Sc<sub>6</sub>Zr<sub>2</sub>WC<sub>8</sub> in C2/m, He<sub>i</sub> center; r2SCAN meta-GGA; He-induced change in net cell magnetic moment (one atom added) 0.00 μ_B
Y8C3OSe4 in R-3m, interstitial He; r2SCAN meta-GGA; He-induced change in net cell magnetic moment (one atom added) 0.00 μ_B
Lu<sub>3</sub>RuC in P4/mmm, He<sub>i</sub> center; r2SCAN meta-GGA; He-induced change in net cell magnetic moment (one atom added) 0.00 μ_B
RbKAl<sub>2</sub>Ta<sub>2</sub>O<sub>6</sub>F<sub>6</sub> in Cm, He<sub>i</sub> center; r2SCAN meta-GGA; He-induced change in net cell magnetic moment (one atom added) 0.00 μ_B
ZrPtGe in P-62m, He<sub>i</sub> center; r2SCAN meta-GGA; He-induced change in net cell magnetic moment (one atom added) 0.00 μ_B
Gd4Pt2N in Fd-3m, interstitial He; r2SCAN meta-GGA; He-induced change in net cell magnetic moment (one atom added) 1.1 μ_B
Sc3SiC in Cmcm, interstitial He; r2SCAN meta-GGA; He-induced change in net cell magnetic moment (one atom added) -1.18 μ_B
HfNiAs in P6<sub>3</sub>/mmc, He<sub>i</sub> center; r2SCAN meta-GGA; He-induced change in net cell magnetic moment (one atom added) 0.00 μ_B
Hf(CN<sub>2</sub>)<sub>2</sub> (hafnium carbodiimide) in C2/c, He<sub>i</sub> center; r2SCAN meta-GGA; He-induced change in net cell magnetic moment (one atom added) 0.00 μ_B
ScZrRuCu in P4/nmm, He<sub>i</sub> center; r2SCAN meta-GGA; He-induced change in net cell magnetic moment (one atom added) 0.00 μ_B
Bi2Al2Ru6Ti6K in Amm2, no. 38, helium interstitial; r2SCAN meta-GGA; He-induced change in net cell magnetic moment (one atom added) 0.00 μ_B
Lu2OsAl3 in P63/mmc, interstitial He; r2SCAN meta-GGA; He-induced change in net cell magnetic moment (one atom added) 0.60 μ_B
ZrAs<sub>2</sub>O<sub>7</sub> (zirconium pyroarsenate) in P-1, He<sub>i</sub> center; r2SCAN meta-GGA; He-induced change in net cell magnetic moment (one atom added) 0.00 μ_B
Ca2Y3Ni10Ir2 in Imm2, interstitial He; r2SCAN meta-GGA; He-induced change in net cell magnetic moment (one atom added) 0.00 μ_B
Al<sub>3</sub>(CN<sub>2</sub>)<sub>3</sub>N in R3, He<sub>i</sub> center; r2SCAN meta-GGA; He-induced change in net cell magnetic moment (one atom added) 0.00 μ_B
CaNi9Al9 in R3m, interstitial He; r2SCAN meta-GGA; He-induced change in net cell magnetic moment (one atom added) 0.00 μ_B
Ca2Pd3O8 in R-3m, interstitial He; r2SCAN meta-GGA; He-induced change in net cell magnetic moment (one atom added) 0.00 μ_B
RbAlTaO<sub>3</sub>F<sub>3</sub> in I2<sub>1</sub>2<sub>1</sub>2<sub>1</sub>, He<sub>i</sub> center; r2SCAN meta-GGA; He-induced change in net cell magnetic moment (one atom added) 0.00 μ_B
Ni<sub>2</sub>RhGe<sub>3</sub> in Cmmm, He<sub>i</sub> center; r2SCAN meta-GGA; He-induced change in net cell magnetic moment (one atom added) 0.00 μ_B
CaTi2Nb4N10 in P21/m, interstitial He; r2SCAN meta-GGA; He-induced change in net cell magnetic moment (one atom added) 0.00 μ_B
NaPd2PtGeSi in Imm2, interstitial He; r2SCAN meta-GGA; He-induced change in net cell magnetic moment (one atom added) 0.00 μ_B
LuPaO<sub>4</sub> in C2/m, He<sub>i</sub> center; SCAN; He-induced change in net cell magnetic moment (one atom added) 0.00 μ_B
KAlTaO<sub>3</sub>F<sub>3</sub> in Ima2, He<sub>i</sub> center; r2SCAN meta-GGA; He-induced change in net cell magnetic moment (one atom added) 0.00 μ_B
Sc<sub>4</sub>Ta<sub>4</sub>SiC<sub>6</sub> in P2/m, He<sub>i</sub> center; r2SCAN meta-GGA; He-induced change in net cell magnetic moment (one atom added) 0.00 μ_B
BaNi<sub>8</sub>Al<sub>10</sub> in P4/mmm, He<sub>i</sub> center; r2SCAN meta-GGA; He-induced change in net cell magnetic moment (one atom added) 0.00 μ_B
ScHf3N5 in Cm, interstitial He; r2SCAN meta-GGA; He-induced change in net cell magnetic moment (one atom added) 0.00 μ_B
Na<sub>3</sub>VO<sub>4</sub> (sodium orthovanadate) in P-1, He<sub>i</sub> center; r2SCAN meta-GGA; He-induced change in net cell magnetic moment (one atom added) 0.00 μ_B